Relaxed structures from a DFT study of gaseous Nb(SiMe3)F4; name: tetrafluoro(trimethylsilyl)niobium

They can include metastable forms and fragments. An ion may have rearranged or come apart. Learned potentials proposed many of the starting structures.

The neutral form of Nb(SiMe3)F4 (3 C, 4 F, 9 H, 1 Nb and 1 Si atoms, singlet), relaxed in ωB97X-D3(BJ):
18
pbc="F F F"
Nb 1.629 1.569 0.032
C 0.448 -1.712 0.881
Si -0.27 -0.218 0.014
C -1.796 0.412 0.886
C -0.6 -0.556 -1.796
H 0.697 -1.49 1.931
H 1.36 -2.062 0.375
H -0.287 -2.534 0.877
H -1.578 0.656 1.936
H -2.179 1.324 0.403
H -2.59 -0.353 0.865
H -0.963 0.345 -2.316
H 0.311 -0.906 -2.304
H -1.374 -1.335 -1.896
F 0.368 2.606 0.959
F 2.482 0.17 -0.893
F 1.6 2.67 -1.459
F 2.744 1.414 1.503

The cation of Nb(SiMe3)F4 (3 C, 4 F, 9 H, 1 Nb and 1 Si atoms, charge +1, doublet), relaxed in ωB97X-D3(BJ):
18
pbc="F F F"
Nb 2.348 1.736 -0.304
C 0.355 -1.604 1.007
Si -0.607 -0.293 0.152
C -2.088 0.343 1.031
C -0.729 -0.422 -1.678
H 0.565 -1.342 2.056
H 1.298 -1.83 0.489
H -0.247 -2.529 1.016
H -1.871 0.568 2.086
H -2.497 1.243 0.548
H -2.873 -0.432 1.011
H -1.118 0.503 -2.131
H 0.235 -0.683 -2.141
H -1.44 -1.229 -1.928
F 0.509 1.143 0.313
F 2.603 0.013 -0.957
F 2.118 2.87 -1.71
F 3.44 1.943 1.139

The anion of Nb(SiMe3)F4 (3 C, 4 F, 9 H, 1 Nb and 1 Si atoms, charge -1, doublet), relaxed in ωB97X-D3(BJ):
18
pbc="F F F"
Nb 1.684 1.634 0.036
C 0.388 -1.715 0.88
Si -0.206 -0.135 0.017
C -1.834 0.358 0.852
C -0.64 -0.628 -1.761
H 0.614 -1.524 1.942
H 1.313 -2.08 0.403
H -0.375 -2.513 0.827
H -1.66 0.62 1.909
H -2.264 1.248 0.365
H -2.578 -0.458 0.811
H -1.05 0.229 -2.321
H 0.266 -0.968 -2.289
H -1.387 -1.443 -1.782
F 0.672 2.984 1.089
F 2.816 0.382 -1.025
F 1.47 2.719 -1.507
F 2.769 1.291 1.556

The neutral form of Nb(SiMe3)F3 (3 C, 3 F, 9 H, 1 Nb and 1 Si atoms, doublet), relaxed in ωB97X-D3(BJ):
17
pbc="F F F"
Nb 0.211 -2.386 0.312
C -1.691 0.497 -0.727
Si 0.03 0.155 -0.057
C 0.257 0.975 1.617
C 1.322 0.798 -1.262
H -1.846 0.002 -1.699
H -1.84 1.58 -0.871
H -2.466 0.136 -0.033
H 1.253 0.762 2.034
H 0.154 2.07 1.527
H -0.497 0.621 2.337
H 1.215 1.888 -1.394
H 1.215 0.328 -2.252
H 2.343 0.602 -0.898
F 1.853 -2.403 1.195
F -0.331 -2.934 -1.386
F -1.181 -2.69 1.557

The cation of Nb(SiMe3)F3 (3 C, 3 F, 9 H, 1 Nb and 1 Si atoms, charge +1, triplet), relaxed in ωB97X-D3(BJ):
17
pbc="F F F"
Nb 0.757 2.985 0.073
C 1.163 -1.669 0.808
Si 0.005 -0.539 -0.059
C -1.402 0.108 0.947
C -0.382 -0.925 -1.813
H 0.67 -2.644 0.96
H 1.452 -1.283 1.797
H 2.072 -1.846 0.214
H -2.1 -0.719 1.158
H -1.074 0.501 1.923
H -1.983 0.88 0.415
H -0.951 -0.118 -2.299
H 0.532 -1.117 -2.395
H -1.001 -1.837 -1.855
F 1.234 3.507 1.763
F 0.026 3.769 -1.413
F 0.983 0.947 -0.222

The anion of Nb(SiMe3)F3 (3 C, 3 F, 9 H, 1 Nb and 1 Si atoms, charge -1, triplet), relaxed in ωB97X-D3(BJ):
17
pbc="F F F"
Nb 0.207 -2.507 0.336
C -1.686 0.611 -0.694
Si -0.005 0.021 -0.001
C 0.216 1.073 1.58
C 1.264 0.775 -1.215
H -1.889 0.145 -1.673
H -1.711 1.709 -0.823
H -2.509 0.327 -0.015
H 1.21 0.9 2.028
H 0.118 2.154 1.369
H -0.54 0.801 2.337
H 1.129 1.867 -1.323
H 1.167 0.317 -2.214
H 2.294 0.589 -0.866
F 2.044 -2.688 1.007
F -0.102 -3.202 -1.476
F -1.207 -2.892 1.644
